Simulation summary

r²SCAN predicts that ordered NaSe<sub>0.5</sub>S<sub>0.5</sub> (P6<sub>3</sub>mc) (biaxially strained by -0.8% in the (10-10) plane) has a hole effective mass (harmonic mean over directions) of 0.820 mₑ, an elastic strain energy of 0.569 meV/atom and an average in-plane stress (tensile positive) of -0.411 GPa.

r²SCAN gives ordered ZnSn<sub>0.75</sub>Si<sub>0.25</sub>P<sub>2</sub> (C2) (biaxially strained by +2.4% in the (001) plane, cell otherwise fixed) a hole effective mass (harmonic mean over directions) of 0.206 mₑ, an elastic strain energy of 13.88 meV/atom and an average in-plane stress (tensile positive) of 4.147 GPa.

r²SCAN gives barium dititanate (Pnma) (ε = +1.6% along [010], all other strain components zero) a hole effective mass (harmonic mean over directions) of 3.286 mₑ, an elastic strain energy of 2.279 meV/atom and a uniaxial stress σ (positive in tension) of 3.705 GPa.

rVV10 predicts that C<sub>5</sub>H<sub>13</sub>Cl<sub>3</sub>N<sub>2</sub>Zn (P2<sub>1</sub>) (at 6 GPa) (remark: doubtful) has a hole effective mass (harmonic mean over directions) of 2.694 mₑ.

r²SCAN predicts that ordered CsCaAs<sub>0.25</sub>P<sub>0.25</sub>Sb<sub>0.5</sub> (Aem2) (at 1.5 GPa) (remark: doubtful) has a hole effective mass (harmonic mean over directions) of 2.816 mₑ.

PBEsol predicts that Na4LiI5 (R-3m) (+2% biaxial strain in the (11-20) plane) has a hole effective mass (harmonic mean over directions) of 0.800 mₑ, an elastic strain energy of 2.365 meV/atom and an average in-plane stress (tensile positive) of 0.603 GPa.

r²SCAN+rVV10 predicts that Ac<sub>2</sub>SeTeF<sub>2</sub> (P-3m1) has a hole effective mass (harmonic mean over directions) of 0.530 mₑ.

r²SCAN gives Rb2MoOCl5 (I4mm) (-1% biaxial strain in the (110) plane) (remark: doubtful) a hole effective mass (harmonic mean over directions) of 2.363 mₑ.

LDA gives aluminum telluride (I4<sub>1</sub>md) a hole effective mass (harmonic mean over directions) of 0.364 mₑ.

PBEsol gives ordered In<sub>0.8</sub>Al<sub>0.2</sub>P<sub>0.6</sub>As<sub>0.4</sub> (Imm2) a hole effective mass (harmonic mean over directions) of 0.325 mₑ and a median optical excitation energy of 3.784 eV.

LMBJ gives PbGe<sub>2</sub>Cl<sub>6</sub> (C2/m) (-1% axial strain in the [100] direction) a hole effective mass (harmonic mean over directions) of 3.485 mₑ.

r²SCAN predicts that BiGaO<sub>2</sub>S (P4mm) has a hole effective mass (harmonic mean over directions) of 0.731 mₑ, a shear modulus (VRH average) of 46.79 GPa, a modulus of elasticity (Hill average) of 122.8 GPa, an elastic stiffness coefficient c<sub>11</sub> of 188.8 GPa and an elastic stiffness coefficient c<sub>12</sub> of 121.6 GPa.

r²SCAN+D3(BJ) gives SiF4 (C2/c) (remark: doubtful) a hole effective mass (harmonic mean over directions) of 6.825 mₑ.

LDA gives As<sub>2</sub>S<sub>2</sub>Se (R-3m) (biaxially strained by -0.75% in the (0001) plane) a hole effective mass (harmonic mean over directions) of 0.526 mₑ.

rev-vdW-DF2 gives selenium (C2/c) a hole effective mass (harmonic mean over directions) of 0.926 mₑ. As measured, Se (trigonal, P3121) has a hole mass of 1.4 m_e (density-of-states).

rev-vdW-DF2 predicts that Se2S (P21) (-2.4% biaxial strain in the (001) plane) (remark: doubtful: it relaxed to a cell whose proportions differ from the given one's by over 8%) has a hole effective mass (harmonic mean over directions) of 0.552 mₑ, an elastic strain energy of 3.243 meV/atom and an average in-plane stress (tensile positive) of -0.806 GPa.

PBEsol gives calcium hydride fluoride (Pmmn) a hole effective mass (harmonic mean over directions) of 0.776 mₑ and a median optical excitation energy of 8.473 eV.

PBEsol predicts that Na<sub>2</sub>ZnSnSe<sub>4</sub> (I-42m) (at 1 GPa) has a hole effective mass (harmonic mean over directions) of 0.565 mₑ.

r²SCAN+D3(BJ) predicts that C<sub>8</sub>H<sub>8</sub>ClNO<sub>6</sub> (P-1) (at 2 GPa) (remark: doubtful) has a hole effective mass (harmonic mean over directions) of 3.424 mₑ.

rVV10 predicts that C<sub>14</sub>H<sub>4</sub>S<sub>12</sub> (P-1) (remark: doubtful) has a hole effective mass (harmonic mean over directions) of 1.405 mₑ.

TM predicts that Be<sub>3</sub>Zn<sub>3</sub>Se<sub>4</sub>Te<sub>2</sub> (P3m1) has a hole effective mass (harmonic mean over directions) of 0.326 mₑ.

r²SCAN+D3(BJ) predicts that Ge<sub>2</sub>H<sub>6</sub>O<sub>2</sub>S (Cmcm) (-0.75% axial strain in the [010] direction) (remark: doubtful) has a hole effective mass (harmonic mean over directions) of 1.442 mₑ.

LDA gives MgSi<sub>2</sub>O<sub>5</sub> (Cmcm) a hole effective mass (harmonic mean over directions) of 2.646 mₑ.

AM05 gives hafnium germanate (I-4m2) a hole effective mass (harmonic mean over directions) of 3.693 mₑ, a shear modulus (VRH average) of 61.65 GPa, a modulus of elasticity (Hill average) of 166.9 GPa, an elastic stiffness coefficient c<sub>11</sub> of 336.1 GPa and an elastic stiffness coefficient c<sub>12</sub> of 102.6 GPa.